First-principles data

HfN(100)/single-layer GaTe contact
functional: r2SCAN+rVV10 with HSE06 band edges
remark: this method failed a lab check: a barrier's change between two contacts, against spectra
electron barrier: 0.387 eV
hole barrier: 1.74 eV

Sc(10-10)/single-layer GaTe contact
functional: r2SCAN+rVV10 with HSE06 band edges
remark: the sheet didn't stay whole; this method failed a lab check: a barrier's change between two contacts, against spectra
electron barrier: 1.16 eV
hole barrier: 0.960 eV